DFT results

Formula, Space group, Method, Remark, Density [g/cm³], experiment
Ba2Pd4ZnSn3, P-4m2, r2SCAN, -, 7.83, -
Rh2NiSb, I4/mmm, r2SCAN, -, 11.1, -
Ca2TiRuO6, P2_1/c, r2SCAN, -, 4.80, -
KEuCu2Te4, P4mm, r2SCAN+rVV10, -, 6.41, -
La3TiSe6, Cmc2_1, r2SCAN+rVV10, -, 5.28, -
Fe, R-3m, r2SCAN, -, 7.63, "Fe (Im-3m): density = 7870 kg/m³, or 7.87 g/cm³ (at STP)"
U3CrSb5, P6_3/mcm, r2SCAN, -, 9.92, -
Ti4Ir5In, P4/mmm, r2SCAN, elastically unstable, 13.7, -
Sr2LaPd4Sn3, P-4m2, r2SCAN, -, 7.31, -
BaNiPtIn2, P4/nmm, r2SCAN, -, 8.79, -
La5AgTi2O7S5, Pnma, r2SCAN, -, 5.42, -
W3B2, Immm, r2SCAN, elastically unstable, 16.3, -